DFT results

PO2 (No. 14) by r2SCAN+D3(BJ) -> mean P-site bond distance (CN = 2) 1.517 Å
C6H8P2O4 (No. 14) by r2SCAN+D3(BJ) -> mean P-site bond distance (CN = 2) 1.728 Å
Rb2KNaCu2P2 (No. 6) by HSE06 -> mean P-site bond distance (CN = 2) 2.247 Å